{"compound": "monoclinic Na3USn2Te6", "space_group": "C2/m, monoclinic", "method": "r²SCAN+rVV10", "calculated smallest valence-to-conduction band separation at the same k-point [eV]": 0.40, "calculated SOC-corrected band gap [eV]": 0.33}
{"compound": "orthorhombic CsTl2PbCl5", "space_group": "Immm, orthorhombic", "method": "r²SCAN+rVV10", "calculated smallest valence-to-conduction band separation at the same k-point [eV]": 3.05, "calculated SOC-corrected band gap [eV]": 2.38}
{"compound": "tetragonal Cs4LiPu3O12", "space_group": "I4/m, tetragonal", "method": "r²SCAN+U", "calculated smallest valence-to-conduction band separation at the same k-point [eV]": 1.30, "calculated SOC-corrected band gap [eV]": 0.92}
{"compound": "tetragonal CaCdMnF6", "space_group": "P42nm, tetragonal", "method": "HSE06", "calculated smallest valence-to-conduction band separation at the same k-point [eV]": 4.20}
{"compound": "trigonal Na2Ba6Mn2Ta2O17", "space_group": "P-3m1, trigonal", "method": "HSE06", "calculated smallest valence-to-conduction band separation at the same k-point [eV]": 3.47, "calculated SOC-corrected band gap [eV]": 3.35}
{"compound": "tetragonal (H5O2)2(SeO4)", "space_group": "P-421c, tetragonal", "method": "HSE06", "calculated smallest valence-to-conduction band separation at the same k-point [eV]": 6.50, "calculated SOC-corrected band gap [eV]": 6.50}
{"compound": "triclinic Na2LiMnCl6", "space_group": "P1, triclinic", "method": "HSE06", "calculated smallest valence-to-conduction band separation at the same k-point [eV]": 1.93}
{"compound": "tetragonal K2InPuF8", "space_group": "I-4m2, tetragonal", "method": "HSE06", "calculated smallest valence-to-conduction band separation at the same k-point [eV]": 2.94}
{"compound": "trigonal Ag2CuBr3", "space_group": "P3m1, trigonal", "method": "HSE06", "calculated smallest valence-to-conduction band separation at the same k-point [eV]": 1.96, "calculated SOC-corrected band gap [eV]": 1.95}
{"compound": "tetragonal CePaS4", "space_group": "I41/amd, tetragonal", "method": "HSE06", "calculated smallest valence-to-conduction band separation at the same k-point [eV]": 1.76}
{"compound": "hexagonal K3ReF8", "space_group": "P63mc, hexagonal", "method": "HSE06", "calculated smallest valence-to-conduction band separation at the same k-point [eV]": 3.72}
{"compound": "tetragonal Sc2VO4(AsO4)", "space_group": "I-4m2, tetragonal", "method": "GW (G0W0@r²SCAN)", "calculated smallest valence-to-conduction band separation at the same k-point [eV]": 5.50, "QP weight at the VBM": 0.75, "quasiparticle weight at the conduction band minimum": 0.75, "calculated SOC-corrected band gap [eV]": 5.50, "calculated smallest direct gap including spin–orbit coupling (SOC) [eV]": 5.50}
{"compound": "triclinic C8H9NO3", "space_group": "P-1, triclinic", "method": "HSE06", "calculated smallest valence-to-conduction band separation at the same k-point [eV]": 3.48, "calculated SOC-corrected band gap [eV]": 3.48}
{"compound": "triclinic Na4Ge2S5", "space_group": "P-1, triclinic", "method": "HSE06", "calculated smallest valence-to-conduction band separation at the same k-point [eV]": 3.43, "calculated SOC-corrected band gap [eV]": 3.32}
{"compound": "monoclinic NbOI3 (niobium oxide triiodide)", "space_group": "C2, monoclinic", "method": "HSE06", "calculated smallest valence-to-conduction band separation at the same k-point [eV]": 1.57, "calculated SOC-corrected band gap [eV]": 1.44, "calculated smallest direct gap including spin–orbit coupling (SOC) [eV]": 1.49}
{"compound": "triclinic C38H18O12S2", "space_group": "P-1, triclinic", "method": "HSE06", "calculated smallest valence-to-conduction band separation at the same k-point [eV]": 2.47, "calculated SOC-corrected band gap [eV]": 2.41}